Computed values

BaN2 (C2/c), species: N2 by r²SCAN+rVV10 => energy to give off N2 1.72 eV per molecule, mass that the first step gives off as N2 12.7 %